compound; symmetry; method; calculated E_g^dir [eV]; expt.
triclinic chromium fluoride Cr2F5; P-1; r2SCAN+U; 2.32; -
cerussite (PbCO3); -; GGA-PBE; 3.36; band gap 4.4 eV